First-principles data

| formula | symmetry | case | method | remark | result | measured |
|---|---|---|---|---|---|---|
| silver antimony sulfide | P2/c, #13 | (100) face, film thickness 9.8 Å | HSE12 | - | calculated band gap 2.11 eV | bulk AgSbS2 (phase not stated): band gap = 1.73 eV |
| MgLa₂Y | I4̄m2, #119 | neutral O interstitial (Oᵢ), supercell of 36 atoms | r²SCAN | - | largest shift of a host atom 0.518 Å | - |
| Sc₂N | R3̄m, #166 | (112̄0) face, film thickness 8.0 Å | r²SCAN | - | work function 3.16 eV | - |
| KNbO3 | P4mm | - | HSE | - | calculated widest gap near the Fermi level 2.953 eV; calculated gap between filled and empty levels 2.953 eV | - |
| InGaSe₂ | P3m1, #156 | sheet, 2L | LDA | - | electron affinity 4.95 eV | - |
| 3R-molybdenum disulfide | R3m, #160 | I substituting for S (I_{S}) (site 2 of 2), 1 out of 32 | rVV10 | - | net spin moment of the cell 1 μB; largest spin moment on one atom 0.186 μB | - |
| InGa₄N₂As₃ | R3m, #160 | (112̄0) face, film thickness 3.7 Å | HSEsol | - | ionization energy 5.96 eV | - |
| Ca₃AuAl₃Ge₂ | P31m, #157 | - | LDA | - | density of states within about 0.4 eV of the Fermi level 0.212 states/eV per atom | - |
| IrRhNi₂Al₄ | P4/mmm, #123 | - | GGA-PBEsol | - | density of states within about 0.4 eV of the Fermi level 0.403 states/eV per atom | - |
| ZrTi5BSb2 | Amm2 | - | r²SCAN | - | mean distance from Zr to its 2 nearest neighbours 2.824 Å | - |
| Cs₂MnF₂Cl₄ | I4/mmm, #139 | (100) face, film thickness 3.4 Å | HISS | - | largest spin moment on one atom 2.914 μB | - |
| SrAuCuGe2 | I-4m2 | Sn substituting for Ge, 1 in 10 | r²SCAN | - | substitution energy 0.04 eV | - |
| Rb₂AgCoCl₆ | P3̄m1, #164 | (101̄0) face, film thickness 17.8 Å | N12-SX | - | electron affinity 3.07 eV | - |
| Li₂MgMnF₆ | R3, #146 | - | GGA-PBEsol | - | largest spin moment on one atom 4.314 μB | - |
| Ni₅Cu₃In₄ | P3m1, #156 | Au substituting for Cu (Au_{Cu}) (next to 5 In and 9 Ni), 1 out of 9 | LDA | - | density of states within about 0.4 eV of the Fermi level 0.570 states/eV per atom | - |
| TaPt₂ | I4/mmm, #139 | (110) face, film thickness 7.2 Å | AM05 | doubtful: it includes the strain energy of another functional's geometry | surface energy 2.20 J/m² | - |